| Compound | Space group | System | Functional | Remark | Relaxed ΔW_sep per Ca atom (bulk-to-surface E_seg, negative if embrittling) [eV] | Relative shift of the relaxed separation work from the pure-crystal value [%] |
|---|---|---|---|---|---|---|
| Ir | Fm-3m | brittle cleavage along a (111) sheet of Ca solutes occupying Ir lattice sites, 3.91 Ca atoms/nm² (1 per 4 primitive surface cells), charge-neutral supercell, cleaved between atomic layers 2.22 Å apart | r2SCAN+rVV10 on r2SCAN geometries | the same calculation in r2SCAN missed its lab check | -2.22 | -23.5 |